We ran r2SCAN+rVV10 on C20H12MnN2O4 (space group C2/c) and found that its average phonon frequency of the N atoms is 726 cm-1, its average phonon frequency of the H atoms is 1659 cm-1, its average phonon frequency of the Mn atoms is 185 cm-1, its average phonon frequency of the C atoms is 877 cm-1 and its average phonon frequency of the O atoms is 485 cm-1.
When Bi2LaLi3 (space group P-3m1) is calculated with r²SCAN, the average phonon frequency of the Li atoms is 272 cm-1, the average phonon frequency of the La atoms is 94 cm-1 and the average phonon frequency of the Bi atoms is 72 cm-1.